DFT results

Within r2SCAN, the (001) surface of Ba2Zn2B6O13 (space group P-1) (ending in O over Zn, from the bulk band edges) is found to have a conduction band minimum below the vacuum level of 2.16 eV.
Within DD-RSH-CAM, a N<sub>O</sub> center in Ba<sub>2</sub>Ca(BO<sub>3</sub>)<sub>2</sub> (space group C2/m) (site 8j at 0.02 0.28 0.27) is found to have an ε(+/0) − E<sub>v</sub> of 2.32 eV, an E<sub>c</sub> − ε(+/0) of 5.49 eV, an ε(0/-) − E<sub>v</sub> of 4.39 eV and an E<sub>c</sub> − ε(0/-) of 3.43 eV.